Simulation summary

r2SCAN+rVV10 run on zero-bias junction of FE Hf0.5Zr0.5O2(001) (Pca2_1) with Ta-terminated TaN(111) on both sides, 8 cation planes thick, ordered alloy, rock-salt TaN strained to fit the film, abrupt single-domain model, polarization counted from cubic fluorite, polarized from bottom to top, with one O moved from the film's outermost layer into the electrode at the top interface, one per 79 Å², neutral cell, planes counted from the interface that the polarization points away from (remark: not checked against measurements; an electrode reconstructed; the vacancy moved or changed its form; the defect is spread over several sites) finished: density of states at the Fermi level in cation plane 7 = 0.0063 per eV per cation, density of states at the Fermi level in cation plane 8 = 0.12 per eV per cation
r2SCAN+rVV10 run on MFM capacitor of tetragonal (P4mm) KNbO3 (001) with its TiC(001) top and bottom electrodes shorted, 16 cation planes thick, ending in NbO2 below and KO above, rock-salt TiC strained to fit the film, abrupt single-domain model, polarized toward the top interface, planes counted from the interface that the polarization points away from (remark: not checked against measurements; the electrode is strained by up to 8.1%) finished: density of states at the Fermi level in cation plane 7 = 0.029 per eV per cation, density of states at the Fermi level in cation plane 8 = 0.00099 per eV per cation, density of states at the Fermi level in cation plane 9 = 0.11 per eV per cation, density of states at the Fermi level in cation plane 10 = 0.0029 per eV per cation, density of states at the Fermi level in cation plane 11 = 0.28 per eV per cation, density of states at the Fermi level in cation plane 12 = 0.0056 per eV per cation
r2SCAN+rVV10 run on short-circuited thin-film capacitor of (001)-oriented P4mm PbTiO3 contacted by the RuO2 planes of two SrRuO3(001) electrodes, 17 cation planes thick, ending in PbO, cubic perovskite SrRuO3 strained to fit the film, abrupt single-domain model, with Ba in place of all the outermost cations at its top interface, polarized away from the top interface, planes counted from the interface that the polarization points away from (remark: not checked against measurements) finished: density of states at the Fermi level in cation plane 7 = 1e-06 per eV per cation, density of states at the Fermi level in cation plane 8 = 2.6e-07 per eV per cation, density of states at the Fermi level in cation plane 9 = 1.5e-07 per eV per cation, density of states at the Fermi level in cation plane 10 = 1.9e-06 per eV per cation, density of states at the Fermi level in cation plane 11 = 9.6e-07 per eV per cation, density of states at the Fermi level in cation plane 12 = 4.5e-05 per eV per cation
r2SCAN+rVV10 run on short-circuited metal-insulator-metal stack (metal: Pt(110), insulator: wurtzite Al0.67Sc0.33N(0001)), thickness 8 cation layers, zigzag-chain ordering of the minority cation, fcc-Pt strained to the film's in-plane lattice, single domain, abrupt interfaces, P pointing from the first layer to the last (remark: not checked against measurements; the electrode is strained by up to 6.5%) finished: density of states at the Fermi level in cation plane 7 = 0.0093 per eV per cation, density of states at the Fermi level in cation plane 8 = 0.019 per eV per cation
r2SCAN+rVV10 run on a shorted capacitor of tetragonal (P4mm) PbZr0.5Ti0.5O3 (001) between SrO-ended SrMoO3(001) electrodes, 17 cation planes thick, ending in (Zr,Ti)O2, ordered alloy, cubic perovskite SrMoO3 strained to fit the film, abrupt single-domain model, planes counted from the interface that the polarization points away from (remark: not checked against measurements) finished: density of states at the Fermi level in cation plane 7 = 5.9e-07 per eV per cation, density of states at the Fermi level in cation plane 8 = 1.9e-06 per eV per cation, density of states at the Fermi level in cation plane 9 = 2e-05 per eV per cation, density of states at the Fermi level in cation plane 10 = 8.1e-05 per eV per cation, density of states at the Fermi level in cation plane 11 = 0.00080 per eV per cation, density of states at the Fermi level in cation plane 12 = 0.0034 per eV per cation
r2SCAN+rVV10 run on orthorhombic (Pca2_1) Hf0.5Zr0.5O2(001) ferroelectric capacitor with Cu(111) electrodes at zero bias, 8 cation monolayers, chemically ordered, fcc Cu epitaxially strained to the ferroelectric, atomically sharp interfaces, monodomain, P referenced to the Fm-3m fluorite phase, layers counted along P (remark: not checked against measurements) finished: density of states at the Fermi level in cation plane 7 = 0.0052 per eV per cation, density of states at the Fermi level in cation plane 8 = 0.097 per eV per cation
r2SCAN+rVV10 run on short-circuited IrAl(110)/Hf0.5Zr0.5O2(001)/IrAl(110) capacitor with a ferroelectric Pca2_1 film, 8 cation planes thick, ordered alloy, CsCl-type IrAl strained to fit the film, abrupt single-domain model, polarization counted from cubic fluorite, polarized from bottom to top, with one O moved from the film's outermost layer into the electrode at the bottom interface, one per 79 Å², neutral cell, planes counted from the interface that the polarization points away from (remark: not checked against measurements) finished: density of states at the Fermi level in cation plane 7 = 0.0032 per eV per cation, density of states at the Fermi level in cation plane 8 = 0.057 per eV per cation
r2SCAN+rVV10 run on short-circuited metal-insulator-metal stack (metal: W(110), insulator: wurtzite Al0.75Sc0.25N(0001)), 8 cation planes thick, ordered alloy with zigzag chains of the rarer cation, bcc W strained to fit the film, abrupt single-domain model, planes counted from the interface that the polarization points away from (remark: not checked against measurements; the electrode is strained by up to 6.7%) finished: density of states at the Fermi level in cation plane 7 = 0.0074 per eV per cation, density of states at the Fermi level in cation plane 8 = 0.047 per eV per cation
r2SCAN+rVV10 run on orthorhombic (Pca2_1) Hf0.5Zr0.5O2(001) ferroelectric capacitor with W(110) electrodes at zero bias, 8 cation planes thick, ordered alloy, bcc W strained to fit the film, abrupt single-domain model, polarization counted from cubic fluorite, with 1/2 F added for each outermost cation at its top interface, polarized away from the top interface, planes counted from the interface that the polarization points away from (remark: not checked against measurements) finished: density of states at the Fermi level in cation plane 7 = 0.0079 per eV per cation, density of states at the Fermi level in cation plane 8 = 0.21 per eV per cation
r2SCAN+rVV10 run on short-circuited thin-film capacitor of (001)-oriented P4mm BaTiO3 contacted by the RuO2 planes of two SrRuO3(001) electrodes, 17 cation planes thick, ending in BaO, cubic perovskite SrRuO3 strained to fit the film, abrupt single-domain model, with La in place of all the outermost cations at its top interface, polarized away from the top interface, reached by spontaneous reversal from the opposite polarity, planes counted from the interface that the polarization points away from (remark: not checked against measurements) finished: density of states at the Fermi level in cation plane 7 = 2.5e-06 per eV per cation, density of states at the Fermi level in cation plane 8 = 7.4e-06 per eV per cation, density of states at the Fermi level in cation plane 9 = 2.2e-07 per eV per cation, density of states at the Fermi level in cation plane 10 = 2.1e-05 per eV per cation, density of states at the Fermi level in cation plane 11 = 1.7e-06 per eV per cation, density of states at the Fermi level in cation plane 12 = 0.00032 per eV per cation
r2SCAN+rVV10 run on shorted capacitor of wurtzite Al0.67Sc0.33N (0001) on Ti-ended TiN(111) and under Al(111), 8 cation planes thick, ordered alloy with zigzag chains of the rarer cation, rock-salt TiN and fcc Al strained to fit the film, abrupt single-domain model, polarized away from the top interface, planes counted from the interface that the polarization points away from (remark: not checked against measurements; the bottom electrode is strained by up to 5.6%; an electrode reconstructed) finished: density of states at the Fermi level in cation plane 7 = 0.0066 per eV per cation, density of states at the Fermi level in cation plane 8 = 0.021 per eV per cation
r2SCAN+rVV10 run on short-circuited capacitor of tetragonal P4mm BaTiO3(001) with Co-terminated CoAl(001) electrodes, abrupt interfaces, CsCl-type CoAl strained to match a single-domain, BaO-terminated film of 17 cation planes, numbered from the film face carrying negative bound charge (remark: not checked against measurements) finished: density of states at the Fermi level in cation plane 7 = 3.3e-06 per eV per cation, density of states at the Fermi level in cation plane 8 = 0.00018 per eV per cation, density of states at the Fermi level in cation plane 9 = 8.7e-06 per eV per cation, density of states at the Fermi level in cation plane 10 = 0.0011 per eV per cation, density of states at the Fermi level in cation plane 11 = 5.9e-05 per eV per cation, density of states at the Fermi level in cation plane 12 = 0.0080 per eV per cation
r2SCAN+rVV10 run on short-circuited RhAl(110)/HfO2(001)/RhAl(110) capacitor with a ferroelectric Pca2_1 film, film thickness 8 cation planes, CsCl-type RhAl electrodes strained to the film, sharp interfaces, single domain, cubic fluorite reference for P, plane index increasing in the direction of P (remark: not checked against measurements) finished: density of states at the Fermi level in cation plane 7 = 0.0040 per eV per cation, density of states at the Fermi level in cation plane 8 = 0.074 per eV per cation
r2SCAN+rVV10 run on MFM capacitor at 0 V (ferroelectric: tetragonal P4mm KNbO3 (001), both electrodes: Pd (001)), 16 cation planes thick, ending in NbO2 below and KO above, fcc Pd strained to fit the film, abrupt single-domain model, polarized toward the top interface, reached by spontaneous reversal from the opposite polarity, planes counted from the interface that the polarization points away from (remark: not checked against measurements) finished: density of states at the Fermi level in cation plane 7 = 3.1e-05 per eV per cation, density of states at the Fermi level in cation plane 8 = 3.1e-07 per eV per cation, density of states at the Fermi level in cation plane 9 = 1.6e-05 per eV per cation, density of states at the Fermi level in cation plane 10 = 2.1e-07 per eV per cation, density of states at the Fermi level in cation plane 11 = 0.00015 per eV per cation, density of states at the Fermi level in cation plane 12 = 2.3e-06 per eV per cation
r2SCAN+rVV10 run on a shorted capacitor of polar (Pca21) Hf0.5Zr0.5O2 (001) between Ni(110) electrodes, 8 cation planes thick, ordered alloy, fcc Ni strained to fit the film, abrupt single-domain model, polarization counted from cubic fluorite, planes counted from the interface that the polarization points away from (remark: not checked against measurements) finished: density of states at the Fermi level in cation plane 7 = 0.0033 per eV per cation, density of states at the Fermi level in cation plane 8 = 0.062 per eV per cation
r2SCAN+rVV10 run on short-circuited capacitor of tetragonal P4mm BaTiO3(001) with Ru-terminated RuAl(001) electrodes, abrupt interfaces, CsCl-type RuAl strained to match a single-domain, BaO-terminated film of 17 cation planes, numbered from the film face carrying negative bound charge (remark: not checked against measurements; the electrode is strained by up to 5.9%) finished: density of states at the Fermi level in cation plane 7 = 0.00036 per eV per cation, density of states at the Fermi level in cation plane 8 = 0.035 per eV per cation, density of states at the Fermi level in cation plane 9 = 0.00061 per eV per cation, density of states at the Fermi level in cation plane 10 = 0.059 per eV per cation, density of states at the Fermi level in cation plane 11 = 0.0010 per eV per cation, density of states at the Fermi level in cation plane 12 = 0.099 per eV per cation
r2SCAN+rVV10 run on short-circuited capacitor of tetragonal P4mm BaTiO3(001) with Rh-terminated RhAl(001) electrodes, abrupt interfaces, CsCl-type RhAl strained to match a single-domain, TiO2-terminated film of 17 cation planes, numbered from the film face carrying negative bound charge (remark: not checked against measurements; the electrode is strained by up to 5.7%) finished: density of states at the Fermi level in cation plane 7 = 0.0040 per eV per cation, density of states at the Fermi level in cation plane 8 = 0.00014 per eV per cation, density of states at the Fermi level in cation plane 9 = 0.017 per eV per cation, density of states at the Fermi level in cation plane 10 = 0.00048 per eV per cation, density of states at the Fermi level in cation plane 11 = 0.057 per eV per cation, density of states at the Fermi level in cation plane 12 = 0.0014 per eV per cation
r2SCAN+rVV10 run on a shorted capacitor of polar (Pca21) Hf0.5Zr0.5O2 (001) between Si-ended CoSi2(001) electrodes, 8 cation planes thick, ordered alloy, fluorite-type CoSi2 strained to fit the film, abrupt single-domain model, polarization counted from cubic fluorite, with 1 O removed for each outermost cation at its top interface, polarized away from the top interface, planes counted from the interface that the polarization points away from (remark: not checked against measurements; the electrode is strained by up to 5.1%) finished: density of states at the Fermi level in cation plane 7 = 0.0040 per eV per cation, density of states at the Fermi level in cation plane 8 = 0.14 per eV per cation
r2SCAN+rVV10 run on MFM capacitor at 0 V (ferroelectric: tetragonal P4mm BaTiO3 (001), both electrodes: V (001)), 16 cation planes thick, ending in TiO2 below and BaO above, bcc V strained to fit the film, abrupt single-domain model, polarized away from the top interface, reached by spontaneous reversal from the opposite polarity, planes counted from the interface that the polarization points away from (remark: not checked against measurements; the electrode is strained by up to 5.9%) finished: density of states at the Fermi level in cation plane 7 = 0.0035 per eV per cation, density of states at the Fermi level in cation plane 8 = 0.23 per eV per cation, density of states at the Fermi level in cation plane 9 = 0.0028 per eV per cation, density of states at the Fermi level in cation plane 10 = 0.21 per eV per cation, density of states at the Fermi level in cation plane 11 = 0.0027 per eV per cation, density of states at the Fermi level in cation plane 12 = 0.22 per eV per cation
r2SCAN+rVV10 run on short-circuited RhAl(110)/Hf0.5Zr0.5O2(001)/RhAl(110) capacitor with a ferroelectric Pca2_1 film, 8 cation planes thick, ordered alloy, CsCl-type RhAl strained to fit the film, abrupt single-domain model, polarization counted from cubic fluorite, polarized from bottom to top, with one O moved from the film's outermost layer into the electrode at the bottom interface, one per 79 Å², neutral cell, planes counted from the interface that the polarization points away from (remark: not checked against measurements; an electrode reconstructed) finished: density of states at the Fermi level in cation plane 7 = 0.0037 per eV per cation, density of states at the Fermi level in cation plane 8 = 0.074 per eV per cation
r2SCAN+rVV10 run on short-circuited metal-insulator-metal stack (metal: Ni(111), insulator: wurtzite GaN(0001)), MFM stack with abrupt interfaces, single-domain FE of 8 cation layers, FCC nickel strained to the FE lattice, first layer at the contact with P directed away from the metal (remark: not checked against measurements) finished: density of states at the Fermi level in cation plane 7 = 0.018 per eV per cation, density of states at the Fermi level in cation plane 8 = 0.046 per eV per cation
r2SCAN+rVV10 run on orthorhombic (Pca2_1) ZrO2(001) ferroelectric capacitor with Pt(111) electrodes at zero bias, 8 cation planes thick, fcc Pt strained to fit the film, abrupt single-domain model, polarization counted from cubic fluorite, planes counted from the interface that the polarization points away from (remark: not checked against measurements; the electrode is strained by up to 5.3%; an electrode reconstructed) finished: density of states at the Fermi level in cation plane 7 = 0.0039 per eV per cation, density of states at the Fermi level in cation plane 8 = 0.039 per eV per cation
r2SCAN+rVV10 run on MFM capacitor at 0 V (ferroelectric: tetragonal P4mm BaTiO3 (001), both electrodes: Pt (001)), 9 cation planes thick, ending in BaO, fcc Pt strained to fit the film, abrupt single-domain model, planes counted from the interface that the polarization points away from (remark: not checked against measurements) finished: density of states at the Fermi level in cation plane 7 = 0.00013 per eV per cation, density of states at the Fermi level in cation plane 8 = 0.0066 per eV per cation, density of states at the Fermi level in cation plane 9 = 0.019 per eV per cation
r2SCAN+rVV10 run on short-circuited TaN(111)/Al0.75Y0.25N(0001)/TaN(111) capacitor with a wurtzite film and Ta-terminated electrodes, 8 cation layers thick, ordered alloy with zigzag minority-cation chains, rocksalt TaN strained to match the film, abrupt interfaces, single domain, layers numbered from the interface the polarization points away from (remark: not checked against measurements; the electrode is strained by up to 7.8%; an electrode reconstructed) finished: density of states at the Fermi level in cation plane 7 = 0.0027 per eV per cation, density of states at the Fermi level in cation plane 8 = 0.0094 per eV per cation
r2SCAN+rVV10 run on short-circuited metal-insulator-metal stack (metal: Al(111), insulator: wurtzite Al0.67Sc0.33N(0001)), 8 cation planes thick, ordered alloy with zigzag chains of the rarer cation, fcc Al strained to fit the film, abrupt single-domain model, with 1/3 N added for each outermost cation at its top interface, polarized toward the top interface, planes counted from the interface that the polarization points away from (remark: not checked against measurements; an electrode reconstructed) finished: density of states at the Fermi level in cation plane 7 = 0.0038 per eV per cation, density of states at the Fermi level in cation plane 8 = 0.039 per eV per cation
r2SCAN+rVV10 run on a shorted capacitor of wurtzite Al0.75Y0.25N (0001) between Cu(111) electrodes, 8 cation planes thick, ordered alloy with zigzag chains of the rarer cation, fcc Cu strained to fit the film, abrupt single-domain model, planes counted from the interface that the polarization points away from (remark: not checked against measurements) finished: density of states at the Fermi level in cation plane 7 = 0.013 per eV per cation, density of states at the Fermi level in cation plane 8 = 0.051 per eV per cation
r2SCAN+rVV10 run on orthorhombic (Pca2_1) Hf0.5Zr0.5O2(001) ferroelectric capacitor with Mo(110) electrodes at zero bias, 8 cation planes thick, ordered alloy, bcc Mo strained to fit the film, abrupt single-domain model, polarization counted from cubic fluorite, with 1/6 O removed for each outermost cation at its top interface, polarized away from the top interface, planes counted from the interface that the polarization points away from (remark: not checked against measurements) finished: density of states at the Fermi level in cation plane 7 = 0.0078 per eV per cation, density of states at the Fermi level in cation plane 8 = 0.16 per eV per cation